DFT results

Task: estimate the HSE06 result for In2Ga2PSb3 (Cm) (at 1.5 GPa).
Answer: calculated direct band gap 0.785 eV